Task: estimate the r2SCAN result for La6AgIn5 (Cmmm).
Answer: average Bader charge of La 1.23 e, average Bader charge of Ag -1.09 e and average Bader charge of In -1.26 e